DFT results

## rocksalt hafnium carbide in #225, +3% uniaxial strain along [001], other dimensions held
PBEsol results
resistivity at 300 K: 15.5 μΩ cm
measured: unstrained HfC (cubic, Fm-3m): resistivity 44 μΩ cm